Calculated properties

Formula & Symmetry & System & Method & Electron work function [eV] \\
\hline
Y3N2 & R-3m, #166 & (0001) surface plane & r2SCAN+rVV10 & 3.62 \\
CaCu3S3 & R-3 & (11-23) surface & r²SCAN & 4.77 \\